Calculated properties

Calculations on a P dopant on a Te site (site 3 of 3) in Nb2W2Se5Te3 (P1, no. 1) (1 of 6 replaced) with SCAN+rVV10 yield a mean density of states in a window of roughly ±0.4 eV centred on EF of 0.487 states/eV per atom.
With r2SCAN, we obtain for a neutral vacancy on the Ag sublattice (site 3 of 7) in Ag14GaGe (Amm2, no. 38) (supercell of 32 atoms) a mean density of states in a window of roughly ±0.4 eV centred on EF of 0.284 states/eV per atom.
Calculations on a Sc dopant on a Ta site (next to 12 Co) in Ta3RhCo8 (P2/m, no. 10) (1 of 6 replaced) with HISS yield a mean density of states in a window of roughly ±0.4 eV centred on EF of 0.233 states/eV per atom.
With PBEsol, we obtain for a neutral C vacancy in LaAl2C2 (P-3m1) (30-atom cell) a mean density of states in a window of roughly ±0.4 eV centred on EF of 0.266 states/eV per atom.
Calculations on an In dopant on a Pd site (4-fold site) in ZrPd6Si4 (P-6m2, no. 187) (1 of 18 replaced) with PBEsol yield a mean density of states in a window of roughly ±0.4 eV centred on EF of 0.375 states/eV per atom.
With HSE06, we obtain for a neutral C vacancy (site 3 of 3) in Sn3Si4C3 (P1) (30-atom cell) a mean density of states in a window of roughly ±0.4 eV centred on EF of 0.126 states/eV per atom.
Calculations on an Al dopant on a Ga site in Ir7Ga (Fm-3m, no. 225) (1 of 4 replaced) with HSE06 yield a mean density of states in a window of roughly ±0.4 eV centred on EF of 0.542 states/eV per atom.
With r2SCAN, we obtain for neutral interstitial N in Sr2Mg2SiGe (P4mm, no. 99) (supercell of 24 atoms) a mean density of states in a window of roughly ±0.4 eV centred on EF of 0.246 states/eV per atom.
Calculations on a neutral native Sb interstitial in YScSb2 (P-3m1, no. 164) (supercell of 36 atoms) with PBEsol yield a mean density of states in a window of roughly ±0.4 eV centred on EF of 0.303 states/eV per atom.
Calculations on Pb substituting for Al (site 4 of 5) in La2AgAl7 (P4mm) (1 in 28) with r2SCAN yield a mean density of states in a window of roughly ±0.4 eV centred on EF of 0.367 states/eV per atom.
Calculations on Sc4Rh8Zn2InGe (C2/m, no. 12) with HSE06 yield a mean density of states in a window of roughly ±0.4 eV centred on EF of 0.183 states/eV per atom and a ΔE_mix vs. R-3m Sc2Rh4ZnIn and R-3m Sc2Rh4ZnGe of -4.224 meV atom⁻¹.
Calculations on Sn2S3Te (P1) with LDA yield a mean density of states in a window of roughly ±0.4 eV centred on EF of 0.185 states/eV per atom.